Computed values

Cr-doped tetragonal (P42/nmc) HfO2 with Cr on 18.8% of cation sites and compensating vacancies on 4.69% of O sites, stress-free, one quasi-random Hf26Cr6O61 cell | r2SCAN+rVV10 (remark: the tetragonal cell is distorted, and is tetragonal only on average) | average transverse effective charge Z*T of Cr: 3.29 e | average transverse effective charge Z*T of Hf: 5.18 e | average transverse effective charge Z*T of O: -2.53 e
vacancy-compensated Cr-doped Pca2₁ Hf0.5Zr0.5O2, Cr on 12.5% of cation sites and vacancies on 3.12% of O sites, stress-free, one quasi-random Hf14Zr14Cr4O62 cell | r2SCAN+rVV10 | average transverse effective charge Z*T of Cr: 3.38 e | average transverse effective charge Z*T of Hf: 5.21 e | average transverse effective charge Z*T of Zr: 5.33 e | average transverse effective charge Z*T of O: -2.60 e